amorphous SiO2 with 4.1 OH per nm², hydridodimethylaluminium adsorbed on a full inhibitor layer of (dimethylamino)trimethylsilane (bound by SiMe3(NMe2) + H* → SiC3H9* + C2H7N; 2.8 per nm²), 1.45 nm² cell, gas at 10 Pa | transition-state theory on r²SCAN+rVV10 (remark: not checked against measurements; one patch of a glass that a learned potential made; the slab has a lower form; with estimated vibrations) | log₁₀ of the equilibrium fractional surface coverage of the undissociated molecule at 250 °C, reactions excluded -7.7
bare W(110) surface, tricarbonyl(cycloheptatriene)molybdenum adsorbed on a full inhibitor layer of butanal (bound by butanal → C4H7O* + ½ H2; 4.0 per nm²), less one molecule per cell,, surface cell area 1.48 nm², p = 10 Pa | transition-state theory on rev-vdW-DF2//r²SCAN+rVV10 (remark: not checked against measurements; the adsorbed molecule has taken so much charge that it has all but reacted; the inhibitors move aside, over an unknown barrier; with estimated vibrations) | log₁₀ of the equilibrium fractional surface coverage of the undissociated molecule at 250 °C, reactions excluded 0.0
clean TiN(100), Mo(CO)6 adsorbed on a full inhibitor layer of butylamine (bound by BuNH2 → C4H10N* + ½ H2; 5.6 per nm²), less one molecule per cell,, surface cell area 1.78 nm², p = 10 Pa | transition-state theory on r²SCAN+rVV10 (remark: not checked against measurements; the adsorbed precursor has a lower state, perhaps behind a barrier; with estimated vibrations) | log₁₀ of the equilibrium fractional surface coverage of the undissociated molecule at 250 °C, reactions excluded -10.1
amorphous HfO2 with 6.7 OH per nm², dicarbonyl(cyclopentadienyl)cobalt adsorbed, 1.19 nm² cell, gas at 10 Pa | transition-state theory on ωB97M-V//r²SCAN+rVV10 (remark: not checked against measurements; one patch of a glass that a learned potential made) | log₁₀ of the equilibrium fractional surface coverage of the undissociated molecule at 250 °C, reactions excluded -5.0
bare Ru(0001) surface, bis(acetylacetonato)dioxomolybdenum adsorbed, surface cell area 1.57 nm², p = 10 Pa | transition-state theory on optB88-vdW//r²SCAN+rVV10 (remark: not checked against measurements; a bond of the adsorbed molecule is much longer than in the gas) | log₁₀ of the equilibrium fractional surface coverage of the undissociated molecule at 250 °C, reactions excluded 0.0
bare Cu(111) surface, (1-ethyl-1,4-cyclohexadiene)(ethylbenzene)ruthenium adsorbed on a full inhibitor layer of acetic acid (bound by AcOH → C2H3O2* + ½ H2; 6.7 per nm²), less one molecule per cell,, surface cell area 1.48 nm², p = 10 Pa | transition-state theory on r²SCAN+rVV10 (remark: not checked against measurements; with estimated vibrations) | log₁₀ of the equilibrium fractional surface coverage of the undissociated molecule at 250 °C, reactions excluded -8.9